First-principles data

With r²SCAN, we obtain for neutral W on the Cr site in chromium vanadium tungsten nitride CrV₂WN₄ [No. 187] (32-atom simulation cell, with respect to the elemental phases) an E_form of 0.06 eV.
Calculations on a neutral Si vacancy (next to 3 Ge, 2 Mo, 2 Si and 3 W) in W2MoGe3Si3 [Cm] (27-atom cell, from the pure elements) with GGA-PBEsol yield an E_form of 2.51 eV.
With GGA-PBEsol, we obtain for a neutral Mo vacancy in W2MoN3 [P-6m2] (24-atom cell, from the pure elements) an E_form of -0.82 eV.
With HSE, we obtain for a neutral Ge vacancy (site 4 of 10) in Ge₁₀Si₅C [No. 1] (32-atom simulation cell, with respect to the elemental phases) (remark: doubtful: it includes the strain energy of another functional's geometry) an E_form of 2.45 eV.
With r²SCAN+SOC, we obtain for neutral Y on the Pt site (next to 3 Ga, 1 Pd, 3 Pt and 4 Y) in Y₂Pt₃PdGa₂ intermetallic [No. 156] (32-atom simulation cell, with respect to the elemental phases) (remark: doubtful: it includes the strain energy of another functional's geometry) an E_form of 2.22 eV.
With BEEF-vdW, we obtain for a neutral Na-on-Zr antisite in Na2MgZrSe4 [P2/m] (32-atom cell, from the pure elements) (remark: doubtful: it includes the strain energy of another functional's geometry) an E_form of 4.33 eV.
Calculations on a neutral As vacancy in SrAsH [No. 160] (36-atom simulation cell, with respect to the elemental phases) with r²SCAN (remark: doubtful) yield an E_form of 2.40 eV.
With r²SCAN+SOC, we obtain for neutral Ta on the Rh site in TaV₅Rh₂ intermetallic [No. 115] (32-atom simulation cell, with respect to the elemental phases) an E_form of 1.74 eV.
With N12, we obtain for a neutral Fe vacancy in YFe₄Ni₈ intermetallic [No. 12] (26-atom simulation cell, with respect to the elemental phases) (remark: doubtful: it includes the strain energy of another functional's geometry) an E_form of 1.64 eV.
With GGA-PBEsol, we obtain for neutral H in an interstitial position in Mg₄AlSn intermetallic [No. 123] (24-atom simulation cell, with respect to the elemental phases) an E_form of -0.01 eV.
Calculations on neutral Ca on the Mg site in CaMg₂Cu₄ intermetallic [No. 139] (28-atom simulation cell, with respect to the elemental phases) with GGA-PBEsol yield an E_form of 0.72 eV.
Calculations on neutral C on the N site (site 1 of 3) in Nb₅MoC₃N₃ [No. 156] (48-atom simulation cell, with respect to the elemental phases) with GGA-PBEsol yield an E_form of 1.79 eV.
Calculations on a neutral Se vacancy (next to 2 Ca and 4 La) in calcium lanthanum selenide Ca₄LaSe₅ [No. 139] (30-atom simulation cell, with respect to the elemental phases) with PET-OMat-S (machine-learned potential) yield an E_form of 4.85 eV.
Calculations on neutral Au on the As site in strontium gold arsenide SrAuAs [No. 187] (24-atom simulation cell, with respect to the elemental phases) with HSE (remark: doubtful: it includes the strain energy of another functional's geometry) yield an E_form of 1.31 eV.
Calculations on a neutral Sn vacancy (site 1 of 6) in ordered Sn₀.₃₇₅Ge₀.₀₆₂₅Si₀.₅₆₂₅ [No. 8] (48-atom simulation cell, with respect to the elemental phases) with DFT-LDA (remark: doubtful: it includes the strain energy of another functional's geometry) yield an E_form of 2.91 eV.
Calculations on a neutral Ag-on-Au antisite (next to 2 Ag, 7 Au and 2 Ge) in Au6Ag2Ge [Cmmm] (27-atom cell, from the pure elements) with optB88-vdW (remark: doubtful: it includes the strain energy of another functional's geometry) yield an E_form of -0.05 eV.
Calculations on a neutral Na vacancy (site 1 of 2) in sodium strontium tin iodide Na₂SrSnI₆ [No. 146] (40-atom simulation cell, with respect to the elemental phases) with PET-OMat-S+D3(BJ) (machine-learned potential) yield an E_form of 2.44 eV.
Calculations on a neutral As vacancy in Ga2AlBAs4 [P-42m] (64-atom cell, from the pure elements) with rev-vdW-DF2 (remark: doubtful: it includes the strain energy of another functional's geometry) yield an E_form of 2.19 eV.
Calculations on neutral S on the Cu site (3-fold site) in sodium copper sulfide NaCu₄S₄ [No. 164] (36-atom simulation cell, with respect to the elemental phases) with MACE-MPA-0 (machine-learned potential) yield an E_form of 1.99 eV.
With SevenNet-l3i5 (machine-learned potential), we obtain for a neutral Ta vacancy (site 2 of 4) in Ta4WC2N3 [P3m1] (40-atom cell, from the pure elements) an E_form of 3.08 eV.
Calculations on a neutral Te vacancy (next to 2 Ba and 4 Sr) in BaSrTe2 [P4/mmm] (32-atom cell, from the pure elements) with HSE (remark: doubtful: it includes the strain energy of another functional's geometry) yield an E_form of 4.39 eV.
Calculations on a neutral Sn vacancy (4-fold site) in TiSn₂ intermetallic [No. 70] (36-site supercell, μ_Ti at the Ti-rich limit) with r²SCAN+SOC (remark: doubtful: it includes the strain energy of another functional's geometry) yield an E_form of 1.59 eV.
Calculations on a neutral Pd vacancy in Ba₂Pd₆BAs [No. 12] (30-atom simulation cell, with respect to the elemental phases) with r²SCAN yield an E_form of 0.87 eV.
With GGA-PBEsol, we obtain for a neutral O vacancy (next to 1 Te) in Ba₂La₂NiTe₂O₁₂ [No. 148] (38-atom simulation cell, with respect to the elemental phases) an E_form of 2.31 eV.
Calculations on neutral Mg on the Rh site in magnesium rhodium zinc oxide MgRh₃Zn₂O₈ [No. 166] (28-atom simulation cell, with respect to the elemental phases) with GGA-PBEsol yield an E_form of -3.69 eV.
Calculations on a neutral Mo vacancy (site 4 of 4) in Ta₃Mo₅ intermetallic [No. 107] (32-site supercell, μ_Mo at the Mo-rich limit) with HSE (remark: doubtful: it includes the strain energy of another functional's geometry) yield an E_form of 4.60 eV.
With DFT-LDA, we obtain for a neutral Se vacancy (site 1 of 3) in In4Se3S [Pm] (32-atom cell, from the pure elements) an E_form of 2.12 eV.
With r²SCAN, we obtain for neutral Ar in an interstitial position in Ga₂O₃ (gallium sesquioxide) [No. 194] (40-site supercell, μ_O at the O-rich limit) an E_form of 8.98 eV.
With r²SCAN+D3(BJ), we obtain for a neutral Sr vacancy in strontium copper oxide SrCu₃O₄ [No. 65] (32-atom simulation cell, with respect to the elemental phases) (remark: doubtful: it includes the strain energy of another functional's geometry) an E_form of 7.56 eV.
Calculations on a neutral Pt vacancy in BaPtZn intermetallic [No. 194] (24-atom simulation cell, with respect to the elemental phases) with r²SCAN+SOC yield an E_form of 1.88 eV.
Calculations on a neutral S vacancy (next to 4 Zn) in CdZn₂S₂Se [No. 186] (48-atom simulation cell, with respect to the elemental phases) with HSE yield an E_form of 3.81 eV.
Calculations on a neutral Sb vacancy in Sr₂PtNSb [No. 123] (30-atom simulation cell, with respect to the elemental phases) with r²SCAN yield an E_form of 1.45 eV.